Simulation summary

a vacant O site with 2 hydrogen atoms introduced, located close to where amorphous Al₂O₃ meets the (001) face of bixbyite In₂O₃ (depth into In₂O₃ (bixbyite) from interface 1: 4.7 Å) was studied in r2SCAN meta-GGA (remark: one site in one model; shallow levels aren't counted; the passivant doesn't stay bonded at the defect), where its net charge of the most stable defect state at EF − EV = 0 in bixbyite In₂O₃ equals 4 e and its stable defect charge at EF − E_VBM = Eg in bixbyite In₂O₃ equals 2 e.